Calculations on hexagonal CsNaAc2O4 (P63/mmc, no. 194) with r2SCAN yield a V/N of 20.1 A^3/atom. Calculations on tetragonal Li2HgI4 (I-4, no. 82) with HSE06 yield a V/N of 37.7 A^3/atom.